Calculated properties

Formula & Symmetry & Case & Method & Remark & Result \\
\hline
hexagonal Mg(10-11) deposited on tetragonal Mo3B2(100) & - & - & r2SCAN+rVV10 & - & work of separation 3.03 J/m²; shortest distance across 2.40 Å; contact potential -0.701 eV \\
SnBaS3 & Pnma & - & an optimally tuned hybrid (PBE-based) & - & tuned share of exact exchange at short range 29.8 %; spread of the Wannier function that it's tuned on 2.50 Å² \\
In2CdGeN4 & Pmn2_1 & carriers: holes & HSE06 with spin-orbit coupling where it matters, at 300 K & - & density-of-states mass of the holes in HSE06 1.66 mₑ \\
F-43m GaP(110) on Cmcm BaZnOS(110) & - & - & r2SCAN+rVV10 with HSE06 band edges & - & valence offset (film less substrate) 0.736 eV; conduction offset (film less substrate) -0.429 eV \\
Pt(111) on YF3(010) (β-YF3 structure) & - & - & r2SCAN+rVV10 & this method failed a lab check: a work of adhesion's change between two substrates & work of separation 0.450 J/m²; work of adhesion (at most twice the metal's surface energy) 0.450 J/m² \\
orthorhombic antiperovskite Sr3SiO(010) deposited on cubic BaS(100) & - & - & r2SCAN+rVV10 & - & work of separation 0.732 J/m²; shortest distance across 2.54 Å; interface dipole 0.216 eV \\
P4/mbm Mo3B2(100) on Pm-3m TlBr(110) & - & - & r2SCAN+rVV10 & this method failed a lab check: work of separation & work of separation 1.66 J/m² \\
BL In2Se5 & - & - & r2SCAN+rVV10 & - & normal stiffness 60.8 GPa/nm; shear stiffness 19.5 GPa/nm; gap between the layers' outermost nuclei 2.59 Å \\
monoclinic SrSiO3(100)/antifluorite K2S(110) heterojunction, coincidence cell 2 & - & - & r2SCAN+rVV10 with HSE06 band edges & - & valence offset (film less substrate) -2.46 eV; conduction offset (film less substrate) 0.638 eV \\
WAl & P4/nmm & - & r2SCAN & - & volume 15.3 Å³/atom \\
ML HfS2 in contact with HfN(100) & - & - & r2SCAN+rVV10 with HSE06 band edges & this method failed a lab check: a barrier's change between two contacts, against spectra & electron barrier 0.220 eV; hole barrier 1.83 eV \\
bcc Nb(110) deposited on orthorhombic AlInN2(100) [wurtzite (11-20)], coincidence cell 2 & - & - & r2SCAN+rVV10 & - & shortest distance across 1.93 Å; interface dipole 1.22 eV \\
β-(AlxGa1−x)2O3 (x = 0.375)/β-AlGaO3 heterostructure on β-AlGaO3(010) & - & - & a dielectric-dependent hybrid + spin-orbit coupling & - & electron barrier from the first layer into the second 0.339 eV; calculated first layer's gap 6.04 eV; calculated second layer's gap 6.41 eV \\
tetragonal Nb3Si2(111) deposited on tetragonal Hf5Te4(110) & - & - & r2SCAN+rVV10 & - & work of separation 2.28 J/m²; shortest distance across 2.65 Å; contact potential 0.545 eV \\
hexagonal PdTe(10-10) deposited on cubic TiN(100) & - & - & r2SCAN+rVV10 & - & work of separation 1.05 J/m²; shortest distance across 2.81 Å; contact potential 2.14 eV \\
P63/mmc SrIn2P2(0001) on Fd-3m Ge(111) & - & - & r2SCAN+rVV10 & - & work of separation 2.93 J/m²; shortest distance across 2.62 Å; interface dipole -0.745 eV \\
orthorhombic LaYO3(100)/tetragonal AlInP2(001) [zincblende (100)] heterojunction & - & - & r2SCAN+rVV10 with HSE06 band edges & - & valence offset (film less substrate) -2.39 eV; conduction offset (film less substrate) 1.78 eV \\
Fm-3m Pb(110) on Fm-3m CoO(100) & - & - & r2SCAN+rVV10 & this method failed a lab check: work of separation & work of separation 0.684 J/m² \\
antifluorite Rh2P(110) deposited on rutile RuO2(100) & - & - & r2SCAN+rVV10 & - & work of separation 1.78 J/m²; shortest distance across 1.67 Å; contact potential -0.916 eV \\
P-31m PbSb2O6(11-20) on P63/mmc InSe(0001) & - & - & r2SCAN+rVV10 & - & work of separation 0.258 J/m²; shortest distance across 2.95 Å; interface dipole 0.229 eV \\
Al5Ni2La & Immm & - & r2SCAN & - & bulk modulus 102 GPa \\
Fm-3m Mg2Ge(111) on Pmn21 AgCu2PS4(110) & - & - & r2SCAN+rVV10 & - & work of separation 0.744 J/m²; shortest distance across 2.41 Å; interface dipole -0.791 eV \\
cubic BaMoO3(110) deposited on monoclinic Pb2O3(100) & - & - & r2SCAN+rVV10 & this method failed a lab check: work of separation & work of separation 0.846 J/m² \\
monoclinic InTaO4(010) deposited on orthorhombic AlGaN2(010) [wurtzite (10-10)] & - & - & r2SCAN+rVV10 & - & work of separation 2.30 J/m²; shortest distance across 1.92 Å; interface dipole -0.638 eV \\
trigonal CaMg2Sb2(0001) deposited on cubic SiGe(110) & - & - & r2SCAN+rVV10 & - & work of separation 0.991 J/m²; shortest distance across 2.57 Å; interface dipole -1.88 eV \\
hexagonal MoS2(0001)/chalcopyrite CuBS2(110) heterojunction & - & - & r2SCAN+rVV10 with HSE06 band edges & - & valence offset (film less substrate) 0.351 eV; conduction offset (film less substrate) -0.939 eV \\
ScTi9N9 & P-1 & - & r2SCAN & - & net moment 0.00 μB/atom \\
a-Zr0.8La0.2O1.16N0.5/4H-SiC & - & - & dielectric-dependent PBE0 & a learned potential made the glass & calculated insulator gap 3.78 eV \\
orthorhombic Ag2SiO3(001) deposited on hexagonal CdS(11-20) & - & - & r2SCAN+rVV10 & - & work of separation 1.15 J/m²; shortest distance across 2.20 Å; interface dipole -0.494 eV \\
hexagonal Ti(0001) deposited on tetragonal BaZrN2(001), coincidence cell 2 & - & - & r2SCAN+rVV10 & this method failed a lab check: work of separation & work of separation 1.71 J/m² \\
CH on SnSe2 & - & - & HSE06 with r2SCAN's spin-orbit shift & unreliable, as it has next to no gap & calculated lower sheet's gap 1.45 eV; calculated upper sheet's gap 4.32 eV \\
hexagonal Zr(0001) deposited on orthorhombic LaCrO3(110) & - & - & r2SCAN+rVV10 & this method failed a lab check: work of separation & work of separation 2.72 J/m² \\